Computed values

transition-state theory with Eckart tunneling on ωB97M-V//ωB97X-D3(BJ) predicts that TiCl4 + PH3 → Ti(PH2)Cl3 + HCl (gas-phase protonolysis) (remark: this method missed its lab check on rates) has a log10 P_rxn (per collision, T = 100 °C, high-pressure limit) of -25.4, a log10 P_rxn (per collision, T = 200 °C, high-pressure limit) of -20.7, a log10 P_rxn (per collision, T = 300 °C, high-pressure limit) of -17.7 and a log10 P_rxn (per collision, T = 400 °C, high-pressure limit) of -15.5. DFT (r2SCAN) gives ZnSe (F-43m) with Br replacing 3.12% of the Se atoms (6.9×10²⁰ cm⁻³) (neutral dopants arranged periodically, fixed undoped r2SCAN cell, without spin-orbit interaction) (remark: not checked against measurements) a root-mean-square matrix element for electron scattering by dopants, multiplied by the cell volume, at wavevector transfer 0.55 Å⁻¹ and 1.38 eV from the band edge of 13 eV Å³. optB88-vdW//rev-vdW-DF2 predicts that Al(iPr-amd)(C2H5) adsorbed on Al/Cu-terminated η2-CuAl(001) (axes b < c < a) (iPr-amd: N,N'-diisopropylacetamidinate) (remark: the same calculation in rev-vdW-DF2 missed its lab check) has an energy of formation from Al(s), CH4(g), NH3(g) and H2(g) of 4.63 eV. DFT (r2SCAN) gives an In atom (with a share of the trapped electrons; neighbours O at 2.18, 2.19, 2.24 and 2.33 Å; nearest metal In at 3.14 Å; 2.86 Å from the defect) at interstitial H (charge -1; as a hydroxyl; nearest metals Zn at 2.3 Å, In at 2.5 Å, In at 2.7 Å, In at 2.8 Å and In at 2.9 Å) in non-crystalline In-Zn oxide of metal composition In:Zn = 2:1 (remark: a learned potential made the glass; it may ionize in a larger cell; metals trap two of the electrons, and in HSE06 such forms are almost never as stable as charge +1) an excess s-electron population in the atomic sphere over that of the same atom in the absence of the defect of 0.11. r2SCAN with semicore states gives a Ga atom (bonded to 5 O at 1.86 to 2.00 Å) in amorphous In-Ga-Zn oxide (In:Ga:Zn = 1:4:1) (defect-free, quenched sample 8) (remark: such values missed their lab check; a learned potential made the glass) a ⁷¹Ga quadrupolar coupling constant C_Q of -8.0 MHz. harmonic transition-state theory on rev-vdW-DF2 gives (CH3)3CNH2(ads) → CH3C(CH2)(CH3)NH2(ads) + H(ads) on acetylacetonate-covered Ir(111) (3.1 ligands/nm²) (1.61 nm² cell, acac: acetylacetonate) (remark: this method missed its lab check on clean surfaces' barriers; the layer rearranges into a higher form than its reference, and a lower one may exist; the layer has a lower arrangement that the search missed; the search may have missed a lower arrangement of the layer; may be too fast, as any rise to the separated fragments isn't counted) a log10 k_fwd (s⁻¹) at 200 °C of 7.1, a log10 k_fwd (s⁻¹) at 300 °C of 8.1 and a log10 k_fwd (s⁻¹) at 400 °C of 8.8. PBEsol + harmonic transition-state theory on rescaled r2SCAN geometries and vibrations predicts that B hopping between interstitial positions in TiAlN2 (space group I4_1/amd) (B displacing N from its site, fastest direction lying in the (001) plane) (remark: not checked against measurements; most of the impurity would be trapped at vacancies, so a measured diffusivity would be lower) has a log10 diffusivity (m²/s, T = 100 °C) of -20.8, a log10 diffusivity (m²/s, T = 400 °C) of -14.3, a log10 diffusivity (m²/s, T = 800 °C) of -11.3, an activation energy for diffusion from the Arrhenius slope at 400 °C of 1.09 eV and a log10 of the diffusion pre-exponential factor D_0 (m²/s) at 400 °C of -6.2. r2SCAN ΔSCF gives an Y–F defect pair (Y(Zr)–F(O)) in ordered Hf0.5Zr0.5O2 (space group Pc) (polar orthorhombic phase, Hf and Zr in alternate (001) planes, charge -2, on the O site with 2 Zr at 2.04 to 2.16 Å and 1 Hf at 2.13 Å, atom: F with 1 Hf at 2.10 Å, 1 Y at 2.19 Å, 1 Zr at 2.32 Å and 5 O at 2.46 to 2.69 Å, part of the defect) (remark: such values missed their lab check, which had only other elements) a F 1s XPS chemical shift vs. F on the O site (q = +1) of -0.81 eV, a F 1s BE shift due to initial-state effects, relative to the F-on-O defect at q = +1 of -0.72 eV and a core-hole screening contribution to the F 1s binding-energy shift with respect to substitutional F_O with charge +1 of -0.09 eV. hybrid DFT (HSE06) gives Ir on the Mo site (Ir(Mo)) in 3R-molybdenum disulphide (space group R3m) (using elemental reference phases for the atomic chemical potentials) (remark: a hybrid suits this metal reservoir poorly; not checked against measurements) a ΔH_f (E_F = E_VBM + E_g/2) of 4.13 eV, a most stable charge state with the Fermi level at midgap of 0.00 e, a formation energy (charge +1, Fermi level at VBM) of 3.73 eV, a formation energy (charge 0, Fermi level at VBM) of 4.13 eV, a formation energy (charge -1, Fermi level at VBM) of 4.95 eV and a formation energy (charge -2, Fermi level at VBM) of 6.20 eV. TASK on r2SCAN geometries predicts that SiGe (F-43m) with Se replacing 3.12% of the Ge atoms (7.3×10²⁰ cm⁻³) (ordered alloy, neutral dopants in a periodic supercell, undoped r2SCAN lattice parameters, without SOC) (remark: not checked against measurements; its carriers are neither clearly free nor bound) has a calculated mean energy of the in-gap impurity band above the valence band maximum of 1.01 eV, a calculated lowest energy of the dopant-induced band in the gap, referenced to the top of the valence band of 0.53 eV, a calculated in-gap impurity band maximum above the valence band edge of 1.20 eV, an in-gap impurity band (IB) occupancy of 95 %, a degree of localisation on Se of the impurity band in the gap of 14 % and a weight of the in-gap impurity band on the neighbors of Se of 38 %. binary-encounter-Bethe (BEB) theory on G0W0 levels//ωB97X-D3(BJ) predicts that gaseous ZnCl(dmp) (name: chloro(3-dimethylaminopropyl)zinc) (remark: not checked against measurements) has a σ_ion (total, electron impact, 10 eV) of 0.142 Å², a σ_ion (total, electron impact, 12 eV) of 0.950 Å², a σ_ion (total, electron impact, 15 eV) of 3.28 Å², a σ_ion (total, electron impact, 20 eV) of 7.96 Å², a σ_ion (total, electron impact, 30 eV) of 14.9 Å² and a σ_ion (total, electron impact, 50 eV) of 20.9 Å². HSE06 ΔSCF on r2SCAN geometries gives Hf on Zr's site next to Sc on Zr's site in monoclinic ZrO2 (space group P21/c) (charge -1, atom: Sc with 7 O at 2.07 to 2.33 Å, part of the defect) (remark: such values missed their lab check, which had only other elements) a Sc 2p XPS chemical shift vs. Sc on the Zr site (q = -1) of 0.01 eV. LAK on r2SCAN geometries predicts that 4H-SiC:Ti (P63mc, [Ti] = 3.0×10²¹ cm⁻³, 6.25% of C sites) (uncharged dopants in a regular array, each on a quasi-cubic site next to 4 silicon atoms, r2SCAN lattice as before doping, mirror-only site symmetry, SOC ignored) (remark: not checked against measurements; the structure may be peculiar to so small a cell) has a ΔE_V on doping (host-core aligned) of -0.265 eV, a band-unfolding weight of the VBM state of 73 % and a titanium character of the valence band edge of 2.4 %. binary-encounter-Bethe (BEB) theory on G0W0 levels//ωB97X-D3(BJ) gives gaseous CH2I2 (name: diiodomethane) (remark: not checked against measurements) a Maxwell-averaged electron ionisation rate coefficient ⟨σv⟩ at T_e = 2 eV of 7.6e-16 m³/s, a Maxwell-averaged electron ionisation rate coefficient ⟨σv⟩ at T_e = 3 eV of 5.3e-15 m³/s, a Maxwell-averaged electron ionisation rate coefficient ⟨σv⟩ at T_e = 5 eV of 2.9e-14 m³/s and a Maxwell-averaged electron ionisation rate coefficient ⟨σv⟩ at T_e = 10 eV of 1.2e-13 m³/s. DFT (r2SCAN) predicts that a germanium vacancy close to the Ge(001)/SiO2 interface (0.8 Å into the Ge from interface 1, at a site bonded to 2 Ge + 2 O, Fermi level at the VBM of Ge, against Ge) (remark: one site in one model; a nearby site is lower; a lower state of another sort isn't counted; includes a wider rearrangement of the stack; not converged with the cell's size; not checked against measurements) has a formation energy of the defect with charge q = -2 of 2.67 eV. harmonic transition-state theory on r2SCAN+rVV10//rev-vdW-DF2 gives the reaction SiH2Cl2* → SiHCl2* + H* on Si-terminated PtSi(011) (axes b < a < c) precovered with 3.8 CH2CHCH2 per nm² (1.58 nm² cell) (remark: the same calculation in rev-vdW-DF2 missed its lab check on clean surfaces' barriers) a log10 k_fwd (s⁻¹) at 200 °C of 2.6, a log10 k_fwd (s⁻¹) at 300 °C of 4.1, a log10 k_fwd (s⁻¹) at 400 °C of 5.1, a log₁₀(k_−1/s⁻¹), reverse step, per site with θ = 1 for each reacting adsorbate, T = 300 °C of -0.4 and a log10 of the reactive sticking coefficient at 300 °C, neglecting site blocking by the layer of -8.1. B3LYP-D4/C-PCM predicts that the first transition state in the aqueous cleavage of the Si-O bond of Si(NH2)3-OSiH3 (a cluster model of silicon oxynitride) by two HF (3 further explicit waters, etchant at 1 mol/L, its parts already together, associative path; at this point: Si-F forms and H transfer) has a Si–O distance to the leaving group of 1.622 angstrom, an imaginary frequency (absolute value) of 57 cm⁻¹, an interatomic distance r(Si-F) for the developing bond of 2.635 angstrom and an attack angle relative to the bond to the leaving group of 79 deg. TASK on r2SCAN geometries predicts that InN (P63mc) with Si on 6.25% of the In sites (2.0×10²¹ cm⁻³) (periodic array of neutral dopants, at the undoped r2SCAN lattice, no spin-orbit coupling) (remark: not checked against measurements) has a ΔE_V on doping (host-core aligned) of -0.039 eV, a band-unfolding weight of the VBM state of 77 %, a silicon character of the valence band edge of 0.2 %, a host-core-aligned shift of the conduction band minimum (CBM) with doping of -0.190 eV, a Bloch character retained by the conduction band edge of 95 % and a Si contribution to the conduction band minimum of 3.1 %. r2SCAN ΔSCF on HSE06 geometries gives an Al atom (bonded to 4 O at 1.78 to 1.91 Å and 1 Al at 2.75 Å; 1.8 Å from the defect's centre; 4.0 Å into the amorphous Al2O3 from the interface) at an O vacancy (charge 0; 2.6 Å into the amorphous Al2O3 from the interface) in a stack of amorphous Al2O3 film on a β-Ga2O3(-201) substrate (remark: atoms' shifts narrowly missed their lab check; one small model of the interface; the glass has partly ordered; the frozen core made Al's shifts 12% off in test molecules) an Al 2p chemical shift relative to the same atom in the absence of the defect of -0.31 eV. PW6B95-D3(BJ)//ωB97X-D3(BJ) predicts that SiH2I2 + CH3SH → SiHI2SCH3 + H2 (gas-phase protonolysis) has a heat of reaction ΔH at 298 K of -58.9 kJ/mol. RPBE on r2SCAN geometries predicts that a single interstitial Ga atom in a-Ta40W35Si25 (initial guess: largest voids, structure relaxed, mean across sites) (remark: the same calculation in r2SCAN missed its lab check; a learned potential made the glass; other atoms move most in some hops; some hops don't start from their lowest state; an estimate, as the glass settled further at some sites; the glass settled further at some sites; single hops understate the barrier to diffusion) has an insertion energy at the transition state of the easiest hop, with respect to bulk Ga of 1.93 eV. RPBE on rescaled r2SCAN geometries gives the C interstitial (C(i)) in titanium disilicide (space group Cmcm) (energetically preferred site, relative to C in diamond) (remark: not checked against measurements) a solution energy E_sol excluding zero-point energy of 2.29 eV. DFT (r2SCAN) gives a near-interface Si dangling bond with two Si and one Ge back-bonds in the HfO2/SiO2/Si-strained Si0.75Ge0.25(001) stack (0.4 Å into the Si0.75Ge0.25 from interface 1, the upper (001) face of Si0.75Ge0.25 against SiO2, total charge 0, reaction: Si-H + H2O → Si-OH + H2) (remark: one path at one site in one model; the products have a lower arrangement; not checked against measurements) a FS energy vs. lone neutral passivated center and H2O(g) of -0.16 eV. hybrid DFT (HSE06) predicts that a vacancy–N defect pair (V(Zn)–N(O)) in zinc oxide (N↑ − N↓ equivalent to 0 μB at q = +3 and 1 μB at q = +2, higher-lying local minimum at q = +2) (remark: it has rearranged away from the named sites; the same atoms are lower as another defect; one charge is never the lowest (negative U); such barriers missed their lab check, and real ones can be far lower) has a classical barrier for hole capture at charge state +2 (configuration-coordinate diagram) of 0.00 eV.